First-principles data

Calculations on Pt(CH₃)₂(CO)₂ + N₂O → PtO(CH₃)₂(CO)₂ + N₂ (O transfer, gas phase) with transition-state theory with Eckart tunneling on ωB97M-V//ωB97X-D3(BJ) (remark: this method missed its lab check on rates; a far lower saddle may exist) yield a log10 of the per-collision reaction probability at 100 °C in the high-pressure limit of -33.4, a log10 of the per-collision reaction probability at 200 °C in the high-pressure limit of -27.1, a log10 of the per-collision reaction probability at 300 °C in the high-pressure limit of -23.0 and a log10 of the per-collision reaction probability at 400 °C in the high-pressure limit of -20.0.

With transition-state theory with Eckart tunneling on ωB97M-V//ωB97X-D3(BJ), we obtain for the ligand redistribution SnCl₄(g) + GeH₄(g) → SnHCl₃(g) + GeH₃Cl(g) (remark: not checked against measurements) a log10 of the per-collision reaction probability at 100 °C in the high-pressure limit of -23.8, a log10 of the per-collision reaction probability at 200 °C in the high-pressure limit of -19.4, a log10 of the per-collision reaction probability at 300 °C in the high-pressure limit of -16.6 and a log10 of the per-collision reaction probability at 400 °C in the high-pressure limit of -14.6.

With transition-state theory with Eckart tunneling on ωB97M-V//ωB97X-D3(BJ), we obtain for the gas-phase ligand exchange MoHCp(CO)3 + Al(CH3)3 → Mo(CH3)Cp(CO)3 + AlH(CH3)2 (remark: not checked against measurements) a log10 of the per-collision reaction probability at 100 °C in the high-pressure limit of -30.5, a log10 of the per-collision reaction probability at 200 °C in the high-pressure limit of -25.4, a log10 of the per-collision reaction probability at 300 °C in the high-pressure limit of -22.0 and a log10 of the per-collision reaction probability at 400 °C in the high-pressure limit of -19.6.

With transition-state theory with Eckart tunneling on ωB97M-V//ωB97X-D3(BJ), we obtain for the ligand redistribution RhF₆(g) + SiCl₄(g) → RhClF₅(g) + SiCl₃F(g) (remark: not checked against measurements; in ωB97M-V at 300 °C it's limited by collisions, so only an upper bound; overstated, as the saddle lies below the reactants; a second search found a slower path, over a saddle) a log10 of the per-collision reaction probability at 100 °C in the high-pressure limit of 0.0, a log10 of the per-collision reaction probability at 200 °C in the high-pressure limit of 0.0, a log10 of the per-collision reaction probability at 300 °C in the high-pressure limit of 0.0 and a log10 of the per-collision reaction probability at 400 °C in the high-pressure limit of -0.1.

With transition-state theory with Eckart tunneling on ωB97M-V//ωB97X-D3(BJ), we obtain for the gas-phase protolysis Ti(CH3)2Cp2 + HI → Ti(CH3)2CpI + CpH (remark: this method missed its lab check on rates) a log10 of the per-collision reaction probability at 100 °C in the high-pressure limit of -20.1, a log10 of the per-collision reaction probability at 200 °C in the high-pressure limit of -16.7, a log10 of the per-collision reaction probability at 300 °C in the high-pressure limit of -14.5 and a log10 of the per-collision reaction probability at 400 °C in the high-pressure limit of -12.9.

With transition-state theory with Eckart tunneling on ωB97M-V//ωB97X-D3(BJ), we obtain for the gas-phase protolysis GeCl2F2 + HF → GeClF3 + HCl (remark: this method missed its lab check on rates) a log10 of the per-collision reaction probability at 100 °C in the high-pressure limit of -17.1, a log10 of the per-collision reaction probability at 200 °C in the high-pressure limit of -14.4, a log10 of the per-collision reaction probability at 300 °C in the high-pressure limit of -12.5 and a log10 of the per-collision reaction probability at 400 °C in the high-pressure limit of -11.3.

With transition-state theory with Eckart tunneling on ωB97M-V//ωB97X-D3(BJ), we obtain for the gas-phase reaction of SiF₂(CH₃)(N(CH₃)₂) with HF giving SiF₃N(CH₃)₂ and CH₄ (remark: this method missed its lab check on rates) a log10 of the per-collision reaction probability at 100 °C in the high-pressure limit of -22.8, a log10 of the per-collision reaction probability at 200 °C in the high-pressure limit of -19.1, a log10 of the per-collision reaction probability at 300 °C in the high-pressure limit of -16.6 and a log10 of the per-collision reaction probability at 400 °C in the high-pressure limit of -14.9.

Calculations on the gas-phase abstraction Mo((CH3)3CN)2Cl2 + CH3 → Mo(CH3C(CH2)(CH3)N)((CH3)3CN)Cl2 + CH4 with transition-state theory with Eckart tunneling on ωB97M-V//ωB97X-D3(BJ) (remark: not checked against measurements) yield a log10 of the per-collision reaction probability at 100 °C in the high-pressure limit of -10.2, a log10 of the per-collision reaction probability at 200 °C in the high-pressure limit of -9.1, a log10 of the per-collision reaction probability at 300 °C in the high-pressure limit of -8.3 and a log10 of the per-collision reaction probability at 400 °C in the high-pressure limit of -7.7.

With transition-state theory with Eckart tunneling on ωB97M-V//ωB97X-D3(BJ), we obtain for the gas-phase reaction between Sn(CH₃)₄ and SiF₂ yielding the insertion product Sn(SiF₂CH₃)(CH₃)₃ (remark: this method missed its lab check on rates; may be far slower at low pressure) a log10 of the per-collision reaction probability at 100 °C in the high-pressure limit of -17.2, a log10 of the per-collision reaction probability at 200 °C in the high-pressure limit of -14.6, a log10 of the per-collision reaction probability at 300 °C in the high-pressure limit of -12.9 and a log10 of the per-collision reaction probability at 400 °C in the high-pressure limit of -11.6.

With transition-state theory with Eckart tunneling on ωB97M-V//ωB97X-D3(BJ), we obtain for the formation of MoCl₆ from MoCl₄ and Cl₂ by gas-phase oxidative addition (remark: this method missed its lab check on rates; needs a change of spin, so may be far slower; may be far slower at low pressure; a path in another spin may be far faster) a log10 of the fraction of collisions that react via the triplet pathway at 100 °C in the high-pressure limit of -17.9, a log10 of the fraction of collisions that react via the triplet pathway at 200 °C in the high-pressure limit of -15.0, a log10 of the fraction of collisions that react via the triplet pathway at 300 °C in the high-pressure limit of -13.0 and a log10 of the fraction of collisions that react via the triplet pathway at 400 °C in the high-pressure limit of -11.6.

Calculations on the ligand redistribution SiH₂ICH₂CH₃(g) + Zn(C₂H₅)₂(g) → SiH₂(CH₂CH₃)₂(g) + Zn(C₂H₅)I(g) with transition-state theory with Eckart tunneling on ωB97M-V//ωB97X-D3(BJ) (remark: not checked against measurements) yield a log10 of the per-collision reaction probability at 100 °C in the high-pressure limit of -18.4, a log10 of the per-collision reaction probability at 200 °C in the high-pressure limit of -16.0, a log10 of the per-collision reaction probability at 300 °C in the high-pressure limit of -14.4 and a log10 of the per-collision reaction probability at 400 °C in the high-pressure limit of -13.3.

Calculations on the gas-phase reaction Ru(C2H5)Cp(CO)2 + Si(NH2)4 → Ru(C2H5)(NH2)(CO)2 + Si(NH2)3(cyclo[CHCHCHCHCH]) (second reactant: a molecular model of an amino group; surface modeled: silicon nitride) with transition-state theory with Eckart tunneling on ωB97M-V//ωB97X-D3(BJ) (remark: not checked against measurements; in ωB97M-V at 300 °C it's limited by the products' separation, so only an upper bound; another of the model's groups binds in the highest saddle, which may lie too low) yield a log10 of the per-collision reaction probability at 100 °C in the high-pressure limit of -33.9, a log10 of the per-collision reaction probability at 200 °C in the high-pressure limit of -26.3, a log10 of the per-collision reaction probability at 300 °C in the high-pressure limit of -21.5 and a log10 of the per-collision reaction probability at 400 °C in the high-pressure limit of -18.8.

With transition-state theory with Eckart tunneling on ωB97M-V//ωB97X-D3(BJ), we obtain for the gas-phase oxygen transfer Rh(hfac)(CO)2 + N2O → RhO(hfac)(CO)2 + N2 (hfac: hexafluoroacetylacetonate) (remark: this method missed its lab check on rates; needs a change of spin, so may be far slower; a path in another spin may be far faster; a far lower saddle may exist) a log10 of the fraction of collisions that react via the triplet pathway at 100 °C in the high-pressure limit of -34.0, a log10 of the fraction of collisions that react via the triplet pathway at 200 °C in the high-pressure limit of -27.6, a log10 of the fraction of collisions that react via the triplet pathway at 300 °C in the high-pressure limit of -23.4 and a log10 of the fraction of collisions that react via the triplet pathway at 400 °C in the high-pressure limit of -20.4.

With transition-state theory with Eckart tunneling on ωB97M-V//ωB97X-D3(BJ), we obtain for the gas-phase protolysis Zr(OH)F3 + H2O → Zr(OH)2F2 + HF (remark: this method missed its lab check on rates) a log10 of the per-collision reaction probability at 100 °C in the high-pressure limit of -6.3, a log10 of the per-collision reaction probability at 200 °C in the high-pressure limit of -5.2, a log10 of the per-collision reaction probability at 300 °C in the high-pressure limit of -4.7 and a log10 of the per-collision reaction probability at 400 °C in the high-pressure limit of -4.5.

Calculations on the gas-phase addition Mo((CH3)3CN)2(N(CH3)2)2 + BH3 → MoH(BH2NC(CH3)3)((CH3)3CN)(N(CH3)2)2 with transition-state theory with Eckart tunneling on ωB97M-V//ωB97X-D3(BJ) (remark: not checked against measurements; in ωB97M-V at 300 °C it's limited by collisions, so only an upper bound; overstated, as the saddle lies below the reactants; may be far slower at low pressure; the pair may be trapped as a complex) yield a log10 of the per-collision reaction probability at 100 °C in the high-pressure limit of 0.0, a log10 of the per-collision reaction probability at 200 °C in the high-pressure limit of 0.0, a log10 of the per-collision reaction probability at 300 °C in the high-pressure limit of -0.1 and a log10 of the per-collision reaction probability at 400 °C in the high-pressure limit of -0.3.

With transition-state theory with Eckart tunneling on ωB97M-V//ωB97X-D3(BJ), we obtain for the gas-phase abstraction Sc(acac)3 + CH3 → Sc(CH3C(O)CHC(CH2)O)(acac)2 + CH4 (acac: acetylacetonate) (remark: not checked against measurements) a log10 of the per-collision reaction probability at 100 °C in the high-pressure limit of -8.7, a log10 of the per-collision reaction probability at 200 °C in the high-pressure limit of -7.9, a log10 of the per-collision reaction probability at 300 °C in the high-pressure limit of -7.3 and a log10 of the per-collision reaction probability at 400 °C in the high-pressure limit of -6.8.

With transition-state theory with Eckart tunneling on ωB97M-V//ωB97X-D3(BJ), we obtain for the gas-phase oxygen transfer IrH(PF3)3 + N2O → IrH(O)(PF3)3 + N2 (remark: this method missed its lab check on rates; needs a change of spin, so may be far slower; strong spin-orbit coupling is left out; a far lower saddle may exist) a log10 of the per-collision reaction probability for the singlet pathway at 100 °C in the high-pressure limit of -25.8, a log10 of the per-collision reaction probability for the singlet pathway at 200 °C in the high-pressure limit of -21.3, a log10 of the per-collision reaction probability for the singlet pathway at 300 °C in the high-pressure limit of -18.4 and a log10 of the per-collision reaction probability for the singlet pathway at 400 °C in the high-pressure limit of -16.3.

Calculations on the protolytic elimination of HCl from TiCl₄ + CH₃CH₂OH to form Ti(CH₃CH₂O)Cl₃ in the gas phase with transition-state theory with Eckart tunneling on ωB97M-V//ωB97X-D3(BJ) (remark: this method missed its lab check on rates) yield a log10 of the per-collision reaction probability at 100 °C in the high-pressure limit of -7.0, a log10 of the per-collision reaction probability at 200 °C in the high-pressure limit of -6.6, a log10 of the per-collision reaction probability at 300 °C in the high-pressure limit of -6.4 and a log10 of the per-collision reaction probability at 400 °C in the high-pressure limit of -6.1.

Calculations on the ligand redistribution AlH(C₂H₅)₂(g) + SiH₄(g) → AlH₂(C₂H₅)(g) + SiH₃CH₂CH₃(g) with transition-state theory with Eckart tunneling on ωB97M-V//ωB97X-D3(BJ) (remark: not checked against measurements) yield a log10 of the per-collision reaction probability at 100 °C in the high-pressure limit of -17.8, a log10 of the per-collision reaction probability at 200 °C in the high-pressure limit of -15.1, a log10 of the per-collision reaction probability at 300 °C in the high-pressure limit of -13.4 and a log10 of the per-collision reaction probability at 400 °C in the high-pressure limit of -12.1.

With transition-state theory with Eckart tunneling on ωB97M-V//ωB97X-D3(BJ), we obtain for the gas-phase protolysis Pt(acac)2 + HN(CH3)2 → Pt(N(CH3)2)(acac) + Hacac (Hacac: acetylacetone (enol), acac: acetylacetonate) (remark: this method missed its lab check on rates) a log10 of the per-collision reaction probability at 100 °C in the high-pressure limit of -18.6, a log10 of the per-collision reaction probability at 200 °C in the high-pressure limit of -14.9, a log10 of the per-collision reaction probability at 300 °C in the high-pressure limit of -13.1 and a log10 of the per-collision reaction probability at 400 °C in the high-pressure limit of -11.9.

Calculations on the protolytic elimination of HF from ReF₆ + HCOOH to form Re(HCOO)F₅ in the gas phase with transition-state theory with Eckart tunneling on ωB97M-V//ωB97X-D3(BJ) (remark: this method missed its lab check on rates; strong spin-orbit coupling is left out) yield a log10 of the per-collision reaction probability at 100 °C in the high-pressure limit of -11.6, a log10 of the per-collision reaction probability at 200 °C in the high-pressure limit of -10.4, a log10 of the per-collision reaction probability at 300 °C in the high-pressure limit of -9.5 and a log10 of the per-collision reaction probability at 400 °C in the high-pressure limit of -8.9.

With transition-state theory with Eckart tunneling on ωB97M-V//ωB97X-D3(BJ), we obtain for the gas-phase ligand exchange Ni(CH3)Cl + Al(CH3)3 → Ni(CH3)2 + Al(CH3)2Cl (remark: not checked against measurements; overstated, as the saddle lies below the reactants) a log10 of the per-collision reaction probability at 100 °C in the high-pressure limit of -1.1, a log10 of the per-collision reaction probability at 200 °C in the high-pressure limit of -1.9, a log10 of the per-collision reaction probability at 300 °C in the high-pressure limit of -2.4 and a log10 of the per-collision reaction probability at 400 °C in the high-pressure limit of -2.7.

Calculations on Sn(CH₃)₄ + Si₂H₆ → Sn(SiH₃)(CH₃)₃ + SiH₃CH₃ (silylation, gas phase) with transition-state theory with Eckart tunneling on ωB97M-V//ωB97X-D3(BJ) (remark: not checked against measurements) yield a log10 of the per-collision reaction probability at 100 °C in the high-pressure limit of -44.3, a log10 of the per-collision reaction probability at 200 °C in the high-pressure limit of -36.1, a log10 of the per-collision reaction probability at 300 °C in the high-pressure limit of -30.7 and a log10 of the per-collision reaction probability at 400 °C in the high-pressure limit of -26.9.

Calculations on the gas-phase addition MoO2(acac)2 + Si2H6 → MoO(SiH3O)(SiH3)(acac)2 (acac: acetylacetonate) with transition-state theory with Eckart tunneling on ωB97M-V//ωB97X-D3(BJ) (remark: not checked against measurements; a lower saddle may exist; may be far slower at low pressure) yield a log10 of the per-collision reaction probability at 100 °C in the high-pressure limit of -30.1, a log10 of the per-collision reaction probability at 200 °C in the high-pressure limit of -25.2, a log10 of the per-collision reaction probability at 300 °C in the high-pressure limit of -22.0 and a log10 of the per-collision reaction probability at 400 °C in the high-pressure limit of -19.7.